First-principles data

crystal	space group	system	functional	remark	result
Sr2GaTaO6	I4/m	Ho replacing Sr (Ho(Sr))	r2SCAN with HSE06 band edges	further charges may be stable	emission width at 300 K (hole capture at charge 0) 0.70 eV
Cr2GeS4	Fd-3m	(100) facet, top layer half a plane of Ge, then 2 S	r²SCAN	-	work function 4.8 eV
K-phase YSiO2N	C2/c	(010) facet, top layer 4 O, then Y, half a plane of Y and 2 Si	r²SCAN	-	filled surface states above valence top 0.70 eV; empty surface states below conduction bottom 2.13 eV; tensile surface stress averaged over directions 0.4 N/m
MnFe4Si3	Amm2	(100) facet, top layer Mn2FeSi3, then 2 Fe	r²SCAN	-	work function 4.4 eV
AlPSe4	P-42c	(001) surface, ending in 2 Se over AlP, from the bulk band edges	r2SCAN+rVV10	-	electron affinity 4.1 eV
Ba	Im-3m	neutral vacancy (V(Ba)), Ba-rich limit	r²SCAN	-	defect formation energy 1.1 eV
Mg2CdZnS4	I-42m	Al replacing Mg (Al(Mg))	HSE	-	transition level above valence band (+1/0) 3.40 eV; transition level below conduction band (+1/0) 0.06 eV
CuPN2	I-42d	Zn on Cu's site, in equilibrium with the phases into which the crystal would decompose	r2SCAN with HSE06 band edges	-	formation energy with Fermi level in mid gap 1.44 eV
CH3N5OZn	Pbcm	-	HSE	-	computed layer band gap 4.57 eV
Li2HPO3·H2O	P21/c	F replacing O (F(O)), Wyckoff position 4e at (0.26, 0.14, 0.25), chemical potentials fixed by the host's decomposition products	r2SCAN+rVV10 with HSE06 band edges	-	formation energy with Fermi level at valence band top (charge +1) -2.70 eV; formation energy with Fermi level at valence band top (charge -1) 4.93 eV
Ba2FeO3F	P4/nmm	(100) surface, ending in Ba2FeO3F over Ba2FeO3F	r2SCAN+U	-	surface energy 0.9 J/m2
BaSe3	P-421m	(100) facet, top layer Se, then BaSe	r2SCAN+rVV10	-	outer atoms move out from slab middle (Se) 0.05 Å
Ba3Lu4O9	R32	Lu on the Ba site (Lu(Ba)), Wyckoff position 3a at (0, 0, 0), chemical potentials most favourable to the defect	r2SCAN with HSE06 band edges	The perfect crystal gains by a distortion that a defect or a carrier set off in another calculation, so it is probably unstable at 0 K, and these numbers are for the undistorted form; From another starting structure this defect rearranged the whole cell, so a lower form exists, its energies are upper limits, and its levels may be wrong	formation energy with Fermi level in mid gap 0.53 eV
Lu2WO6	P2/c	(10-1) surface, ending in 2 O over W, from the bulk band edges	r²SCAN	-	ionization energy 7.9 eV
ordered GaSb0.75As0.25	P-43m	O replacing Sb (O(Sb)), growth conditions giving the lowest defect formation energy	r2SCAN+rVV10 with HSE06 band edges	-	formation energy with Fermi level in mid gap 2.60 eV
MgIn	P4/mmm	(001) facet, top layer half a plane of In, then Mg	r²SCAN	-	tensile surface stress averaged over directions 1.2 N/m
TiCoSi	Pnma	neutral Ti-site vacancy (V(Ti)), Ti-rich limit	r²SCAN	-	defect formation energy 3.8 eV
KZn4P3	R-3m	C replacing P (C(P)), Wyckoff position 3b at (0, 0, 0.5)	r2SCAN with HSE06 band edges	-	transition level above valence band (0/-1) 0.01 eV; transition level below conduction band (0/-1) 1.19 eV
pyrite-type MgTe2	-	H at an interstitial site (H(i)), growth conditions giving the lowest defect formation energy	r2SCAN+rVV10 with HSE06 band edges	-	formation energy with Fermi level at valence band top (charge +1) 1.16 eV; formation energy with Fermi level at valence band top (charge 0) 2.14 eV; formation energy with Fermi level at valence band top (charge -1) 2.79 eV
Fe3Al	Fm-3m	neutral Fe vacancy, site 8c at 0.25 0.25 0.25, Fe-rich	r²SCAN	-	defect formation energy 0.5 eV
MgZnSe2	Cm	-	r2SCAN+rVV10	-	energy of formation -1.1 eV/atom
Ca2P2S6	P21/c	interstitial H	r2SCAN with HSE06 band edges	further charges may be stable	transition level above valence band (+1/-1) 2.34 eV; transition level below conduction band (+1/-1) 1.89 eV
NbP	I41md	Rh as a dilute alloying solute	r²SCAN	it replaces Nb	heat of solution at saturation 1.68 eV; change of volume -3.1 Å³ per solute atom
Al2O3	-	Mg migration by the interstitial mechanism, corundum, charge +2	RPA+ on HSE06's orbitals	this method missed its lab check	migration barrier (in all three dimensions) 2.87 eV